Computed values

N12 run on MAX-phase GaTi₂N, Ta atom occupying a Ti lattice site, site fraction 1/16 finished: density of states within about 0.4 eV of the Fermi level = 0.455 states/eV per atom
BLYP+D3 run on K2CdSbH (P21/m), (010) surface, 4.8 Å film finished: electron affinity = 0.58 eV
SevenNet-l3i5 (machine-learned potential) run on Ta₂Ti₃C₄ (C2/m) finished: volume = 11.6 Å³ per atom
HSE run on Ca2GeS4 (Fddd), (001) surface, 3.8 Å film finished: calculated smallest direct gap = 3.506 eV
GGA-PBEsol run on Ga₃Rh₂IrFe₃Ti₂Hf (Cm) finished: formation energy = -0.65 eV per atom
SCAN+rVV10 run on In₂Ru (P4/mmm) finished: density of states within about 0.4 eV of the Fermi level = 0.442 states/eV per atom
r²SCAN+SOC run on Zn₂RhIr₂Y₃Mg(010) surface (Amm2), thickness t = 6.2 Å finished: work function = 3.16 eV
r²SCAN run on Cd₃Zn₂MgSeSTe₄ (Cm) finished: mean distance from Mg to its 4 nearest neighbours = 2.673 Å, mean distance from Zn to its 4 nearest neighbours = 2.571 Å
LAK run on SnGe₄Si(100) surface (I-4m2), d_slab = 6.1 Å, hydrogen termination finished: electron affinity = 3.09 eV
GGA-PBEsol run on Sr₄CaCdP₂Bi₂ (P4/mmm) finished: bulk modulus = 37 GPa
GGA-PBEsol run on Ge₇C (P-43m), neutral C vacancy, supercell of 32 atoms, under carbon-rich conditions finished: formation energy = -0.61 eV
r²SCAN+D3(BJ) run on CdC2O4 (P21/c), P substituting for C, 1 in 8 finished: net spin moment of the cell = 1 μB, largest spin moment on one atom = 0.181 μB
GGA-PBEsol run on Cu2In (Cmcm) finished: density of states within about 0.2 eV of the Fermi level = 0.283 states/eV per atom
HSE run on Tl₂CaO₄ (Cmcm), Pb atom occupying a Tl lattice site, site fraction 1/12 (remark: doubtful: it includes the strain energy of another functional's geometry) finished: substitution energy = -0.37 eV
r²SCAN+SOC run on Al₂CuPt₂Ru (P-4m2), neutral native Al interstitial, vs. pure elements, 24 atoms/cell (remark: doubtful: it includes the strain energy of another functional's geometry) finished: formation energy = -2.99 eV
GGA-PBEsol run on Ta₂NbV₂C₅ (R3m), neutral vanadium vacancy (site 1 of 2), supercell size: 40 atoms finished: density of states within about 0.4 eV of the Fermi level = 0.369 states/eV per atom
WC run on Cd5STe4 (Imm2), (100) surface, 9.0 Å film finished: electron affinity = 3.96 eV
GGA-PBEsol run on Ga₂AuMgBa (Imm2) finished: volume = 23.0 Å³ per atom
r²SCAN run on AlGa₃PAs₃(11-20) surface (P3m1), thickness t = 5.9 Å finished: surface energy = 0.74 J/m²
GGA-PBEsol run on Cu2V2O7 (Fdd2), (010) surface, 5.1 Å film (remark: not the ground state; doubtful: the cell isn't fully relaxed) finished: work function = 6.75 eV
GGA-PBEsol run on Rh₆IrFe₂(001) surface (C2/m), thickness t = 19.3 Å finished: work function = 5.13 eV
r²SCAN run on Cd6ZnS4Se3 (R3m), As substituting for S (site 3 of 4), 1 in 12 finished: lattice constant a = 4.174 Å, lattice constant c = 72.65 Å, mean distance from the doped site to its 4 nearest neighbours = 2.587 Å, change in volume per atom = 0.542 %
HSE run on ScTi4Ir5 (P4/mmm), (101) surface, 8.7 Å film finished: calculated band gap = 0.00 eV
r²SCAN run on BiGaRbH (P3m1) finished: lattice constant a = 4.515 Å, lattice constant c = 6.308 Å